{"formula": "CrCoTeO6", "sg": "P2_12_12", "xc": "r2SCAN+U+rVV10", "density [g/cm³]": 5.01, "energy above competing phases [meV/atom]": 144}
{"formula": "Mo9Ni7P6", "sg": "P-1", "xc": "r2SCAN", "density [g/cm³]": 8.78, "energy above competing phases [meV/atom]": 19, "cohesive energy [eV/atom]": 5.17, "states at Fermi level [per eV per atom]": 0.65}
{"formula": "Y8Si11", "sg": "Imm2", "xc": "PBEsol", "density [g/cm³]": 4.50, "energy above competing phases [meV/atom]": -1, "states at Fermi level [per eV per atom]": 0.42}
{"formula": "Cd9Mg15Te8Se16", "sg": "P1", "case": "non-spin-polarized", "xc": "HSEsol", "density [g/cm³]": 4.42}
{"formula": "NiSi3P4", "sg": "I-42m", "xc": "r2SCAN", "density [g/cm³]": 3.20, "energy above competing phases [meV/atom]": -14, "cohesive energy [eV/atom]": 4.32}
{"formula": "Nb2MnO6", "sg": "Pbcn", "experiment": "density 5.26 g/cm³ (columbite, pycnometry)", "xc": "r2SCAN", "density [g/cm³]": 5.32, "energy above competing phases [meV/atom]": -58, "cohesive energy [eV/atom]": 6.44}
{"formula": "Ga3Ba3SbSi2O14", "sg": "P321", "xc": "r2SCAN", "density [g/cm³]": 5.21, "energy above competing phases [meV/atom]": -40, "cohesive energy [eV/atom]": 5.54}
{"formula": "ScGeSe3", "sg": "R-3", "xc": "r2SCAN+rVV10", "density [g/cm³]": 4.74, "energy above competing phases [meV/atom]": 12, "cohesive energy [eV/atom]": 4.39}
{"formula": "Ca2PbO4", "sg": "Pbam", "xc": "r2SCAN", "density [g/cm³]": 6.04, "energy above competing phases [meV/atom]": -41, "cohesive energy [eV/atom]": 4.98}
{"formula": "In2BaTe4", "sg": "I422", "xc": "r2SCAN+rVV10", "density [g/cm³]": 5.57, "energy above competing phases [meV/atom]": 12, "cohesive energy [eV/atom]": 3.45}
{"formula": "Sn2Au3Cs2", "sg": "P2_1/c", "xc": "r2SCAN", "density [g/cm³]": 7.28, "energy above competing phases [meV/atom]": 28, "cohesive energy [eV/atom]": 2.96, "states at Fermi level [per eV per atom]": 0.34}
{"formula": "Ru4VSi3", "sg": "Im-3m", "xc": "r2SCAN", "density [g/cm³]": 8.93, "energy above competing phases [meV/atom]": 9, "cohesive energy [eV/atom]": 6.13, "states at Fermi level [per eV per atom]": 0.36}
{"formula": "Ca3Ba4", "sg": "I4/mmm", "xc": "r2SCAN", "density [g/cm³]": 2.80, "cohesive energy [eV/atom]": 2.04, "states at Fermi level [per eV per atom]": 0.74}
{"formula": "WGdO4Cl", "sg": "C2/m", "xc": "r2SCAN", "density [g/cm³]": 5.83, "energy above competing phases [meV/atom]": -17, "cohesive energy [eV/atom]": 6.33}
{"formula": "ZnBF5", "sg": "C2/c", "xc": "r2SCAN+rVV10", "density [g/cm³]": 3.53, "energy above competing phases [meV/atom]": 2, "cohesive energy [eV/atom]": 4.65}
{"formula": "La2Pd3Cd", "sg": "Pmc21", "xc": "r2SCAN", "density [g/cm³]": 8.71, "energy above competing phases [meV/atom]": 27, "cohesive energy [eV/atom]": 4.31, "states at Fermi level [per eV per atom]": 0.46}
{"formula": "Zr4InN3", "sg": "P6_3/mmc", "xc": "r2SCAN", "density [g/cm³]": 7.36, "energy above competing phases [meV/atom]": -3, "cohesive energy [eV/atom]": 6.53, "states at Fermi level [per eV per atom]": 0.25}
{"formula": "Au7Pd5", "sg": "C2/m", "xc": "r2SCAN+rVV10", "density [g/cm³]": 16.37, "energy above competing phases [meV/atom]": 29, "cohesive energy [eV/atom]": 4.15, "states at Fermi level [per eV per atom]": 0.36}
{"formula": "Ag3PTe4", "sg": "Pmn21", "xc": "r2SCAN", "density [g/cm³]": 5.90, "energy above competing phases [meV/atom]": 57, "cohesive energy [eV/atom]": 2.64}
{"formula": "Ga2SiS", "sg": "I-42d", "xc": "r2SCAN+rVV10", "density [g/cm³]": 3.89, "energy above competing phases [meV/atom]": 56, "cohesive energy [eV/atom]": 3.82}
{"formula": "KZr2Te6", "sg": "Amm2", "xc": "r2SCAN+rVV10", "density [g/cm³]": 5.82, "energy above competing phases [meV/atom]": -8, "cohesive energy [eV/atom]": 4.07, "states at Fermi level [per eV per atom]": 0.13}
{"formula": "Ra2HoTaO6", "sg": "Fm-3m", "xc": "r2SCAN", "density [g/cm³]": 9.61, "energy above competing phases [meV/atom]": -93}
{"formula": "Y2(CN2)NBr", "sg": "Cmmm", "xc": "r2SCAN+rVV10", "density [g/cm³]": 4.64, "energy above competing phases [meV/atom]": -30, "cohesive energy [eV/atom]": 6.14}
{"formula": "NiCoSi4", "sg": "R-3m", "xc": "r2SCAN", "density [g/cm³]": 5.04, "energy above competing phases [meV/atom]": -26, "cohesive energy [eV/atom]": 5.09, "states at Fermi level [per eV per atom]": 0.17}
{"formula": "MgHfBr6", "sg": "P-31c", "xc": "r2SCAN+rVV10", "density [g/cm³]": 4.78, "energy above competing phases [meV/atom]": -13, "cohesive energy [eV/atom]": 3.81}
{"formula": "Bi2Ca2Se5", "sg": "P-3m1", "xc": "r2SCAN+rVV10", "density [g/cm³]": 5.94, "energy above competing phases [meV/atom]": 15, "cohesive energy [eV/atom]": 3.83}
{"formula": "AlSc3Si2", "sg": "Cmcm", "xc": "r2SCAN+rVV10", "density [g/cm³]": 3.19, "energy above competing phases [meV/atom]": 33, "cohesive energy [eV/atom]": 5.08, "states at Fermi level [per eV per atom]": 0.54}
{"formula": "Au4Pd4Zr", "sg": "I4/mmm", "xc": "r2SCAN", "density [g/cm³]": 14.52, "energy above competing phases [meV/atom]": -13, "cohesive energy [eV/atom]": 4.42, "states at Fermi level [per eV per atom]": 0.21}
{"formula": "NiAs-type SnPt", "experiment": "density 13.18 g/cm³ (niggliite, nickeline group)", "xc": "r2SCAN", "density [g/cm³]": 12.84, "energy above competing phases [meV/atom]": -84, "cohesive energy [eV/atom]": 5.08, "states at Fermi level [per eV per atom]": 0.34}
{"formula": "Rh3Ho2Si5", "sg": "Ibam", "xc": "r2SCAN", "density [g/cm³]": 8.01, "energy above competing phases [meV/atom]": -20, "states at Fermi level [per eV per atom]": 0.37}
{"formula": "Ga3Rh", "sg": "P4_2/mnm", "xc": "r2SCAN", "density [g/cm³]": 7.50, "energy above competing phases [meV/atom]": 16, "cohesive energy [eV/atom]": 3.92, "states at Fermi level [per eV per atom]": 0.16}
{"formula": "ZnPtSr2", "sg": "R3m", "xc": "rev-vdW-DF2", "density [g/cm³]": 5.60, "energy above competing phases [meV/atom]": 25, "states at Fermi level [per eV per atom]": 0.55}